Calculated properties

compound, lab value, functional, single-crystal elastic constant C33 [GPa], single-crystal elastic constant C44 [GPa], single-crystal elastic constant C66 [GPa]
CsCl-type TlBr, "C44 = 7.54 GPa (cubic, single crystal, 298 K)", r2SCAN0, 42.3, 8.5, 8.5